amorphous hydrogenated silicon with 10 at.% hydrogen content (simulated as H₁₂Si₁₀₈), one H2 molecule, deepest energy well in a single cell, centered 2.89 Å from the closest atom of the undisturbed matrix, with a closest contact of 2.66 Å between H and Si | rev-vdW-DF2 on r2SCAN+rVV10 geometries (remark: not checked against measurements; a learned potential made the glass) | solution energy (from the free gas, negative if bound) -0.01 eV
Na interstitial in a-Zr₂Al₂O₇, q = +1, EF = Eg/2 above the VBM, average of the lowest-energy sites of all cells | DFT-r2SCAN (remark: not checked against measurements; a learned potential made the glass) | solution energy (against bulk Na) -1.38 eV | solution energy (against a free Na atom) -2.46 eV
nickel monosilicide (NiSi) (space group Pnma), Na substituting for Si | DFT-r2SCAN (remark: not checked against measurements) | solution energy (against bulk Na and bulk Si) 1.99 eV
Ru interstitial in a-HfSiO₄, q = +1, EF = Eg/2 above the VBM, average of the lowest-energy sites of all cells | DD-PBE0 on r2SCAN geometries (remark: not checked against measurements; a learned potential made the glass) | solution energy (against a free Ru atom) -2.77 eV
added Cd atom in organosilicate glass (SiCOH), methyl-to-silicon ratio 2:3, q = +1, EF = Eg/2 above the VBM, average of the lowest-energy sites of all cells | HSE06 on r2SCAN geometries (remark: not checked against measurements; the glass is a bond-switching model) | solution energy (against a free Cd atom) 1.10 eV
a-ZrO₂, one Ar atom, deepest energy well in a single cell, centered 2.11 Å from the closest atom of the undisturbed matrix, with a closest contact of 2.64 Å between Ar and O | r2SCAN+rVV10 (remark: not checked against measurements; a learned potential made the glass; bonds of the glass change) | solution energy (from the free gas, negative if bound) 1.12 eV | zero-point correction to the solution energy 0.03 eV
ditantalum nitride (Ta₂N) (space group P3̄1m), Ru substituting for Ta | DFT-r2SCAN (remark: not checked against measurements) | solution energy (against bulk Ru and bulk Ta) 2.25 eV
tantalum nitride (TaN) (space group P6̄m2), Ti substituting for Ta, element-rich limits at μi = μi(pure element) or where a vacancy formation energy reaches zero, other compounds neglected | PBEsol on r2SCAN geometries (remark: not checked against measurements) | solution energy (Ta-rich, Ti from bulk Ti) -0.73 eV | solution energy (N-rich, Ti from bulk Ti) -3.40 eV
organosilicate glass (SiCOH) with one methyl group to three Si (modelled as Si30C10O55H30), one N2 molecule, at one cell's lowest site, centred 2.81 Å from the nearest atom of the undisturbed glass, closest contact N to H 2.88 Å | r2SCAN on r2SCAN+rVV10 geometries (remark: not checked against measurements; the glass is a bond-switching model) | solution energy (from the free gas, negative if bound) -0.05 eV
Zn interstitial in a-CaMgSi₂O₆, q = +1, EF = Eg/2 above the VBM, average of the lowest-energy sites of all cells | PBEsol on r2SCAN geometries (remark: not checked against measurements; a learned potential made the glass) | solution energy (against bulk Zn) 1.57 eV | solution energy (against a free Zn atom) -0.02 eV
hafnium nitride (HfN) (space group Fm3̄m), Ni substituting for N | DFT-r2SCAN (remark: not checked against measurements) | solution energy (against bulk Ni and N2) 4.81 eV
Ir interstitial in hydrogenated amorphous silicon nitride (a-SiN:H, 20 at.% H), q = -1, EF = Eg/2 above the VBM, average of the lowest-energy sites of all cells | DFT-r2SCAN (remark: not checked against measurements; the glass is a bond-switching model) | solution energy (against bulk Ir) 1.03 eV | solution energy (against a free Ir atom) -6.07 eV